DFT results

Q: What does r2SCAN+rVV10 give for NaTc12Br25 [P-1, #2]?
A: The calculated direct gap E_g^dir is 1.20 eV.

Q: What does r2SCAN give for stannite-type Cu2ZnSiS4 (NSP calculation)?
A: The calculated direct gap E_g^dir is 1.65 eV.
Experiment gives Cu2ZnSiS4 (wurtz-stannite, Pmn21) a smallest direct gap of 3.39 eV (single crystal, E perpendicular to c, extrapolated to 0 K, piezoreflectance).